First-principles data

- Ge2Bi2Se5, sheet, -0.5% biaxial strain in its plane: MACE-MPA-0 (machine-learned potential) elastic strain energy 0.321 meV per atom, average in-plane stress (tensile positive) -0.630 N/m
- Au2 Pd10 S1 Se1 in I4/mmm, #139, +1% uniaxial strain parallel to [001]: PET-OMat-S (machine-learned potential) elastic strain energy 0.477 meV per atom, uniaxial stress σ (positive in tension) 0.953 GPa
- Cd1 Mg1 S4 Zn2 in I$\bar{4}$2m, #121, ε$_{biax}$ = +1.5% in the (001) plane: PET-OMAD-S (machine-learned potential) elastic strain energy 1.954 meV per atom, avg. in-plane stress (+ = tension) 0.975 GPa
- Fe2 Ge1 Mn2 Sc4 Si3 in Pm, #6, ε$_{biax}$ = -1.5% in the (010) plane: MACE-MPA-0 (machine-learned potential) (remark: doubtful: it relaxed to a cell whose proportions differ from the given one's by over 8%) elastic strain energy 2.446 meV per atom, avg. in-plane stress (+ = tension) -1.775 GPa
- As2 Hf3 Sb2 Zr1 in P$\bar{3}$m1, #164, ε$_{biax}$ = +1.5% in the (10$\bar{1}$0) plane: PET-OMAD-S (machine-learned potential) elastic strain energy 4.686 meV per atom, avg. in-plane stress (+ = tension) 2.387 GPa
- hexagonal close-packed Ni, -1.5% uniaxial strain parallel to [0001]: PET-OMat-S (machine-learned potential) elastic strain energy 2.280 meV per atom, uniaxial stress σ (positive in tension) -4.497 GPa
- Hg6 Mg2 Sr1 in Immm, #71, ε$_{biax}$ = +3.6% in the (001) plane: HSE06 hybrid DFT (remark: doubtful) elastic strain energy 10.80 meV per atom
- In6N4PAs in P3m1, -1% biaxial strain in the (0001) plane: PET-OMAD-S (machine-learned potential) elastic strain energy 1.892 meV per atom, avg. in-plane stress (+ = tension) -1.612 GPa
- Al1 Co2 Ta1 in Fm$\bar{3}$m, #225, ε$_{biax}$ = -1% in the (001) plane: PET-OMat-S (machine-learned potential) elastic strain energy 2.171 meV per atom, avg. in-plane stress (+ = tension) -2.341 GPa
- Nb12InAl3 in Pmmm, +1.5% uniaxial strain along [010]: DFT (PBEsol) elastic strain energy 1.816 meV per atom, uniaxial stress σ (positive in tension) 2.998 GPa
- Ca4SbBr5 in C2/m, -1.5% uniaxial strain along [010]: PET-OMat-S (machine-learned potential) elastic strain energy 0.941 meV per atom, uniaxial stress σ (positive in tension) -0.588 GPa
- CaAuGa6 in P4/mmm, -1.5% biaxial strain in the (001) plane: DFT (PBEsol) elastic strain energy 0.128 meV per atom, avg. in-plane stress (+ = tension) -0.214 GPa